First-principles data

We ran PET-OMat-S (machine-learned potential) on a copper-on-palladium substitution (Cu_Pd) in VPd2Ag [No. 123] (substituted fraction x = 1/16) and found that its ΔE_sub is 0.6 eV.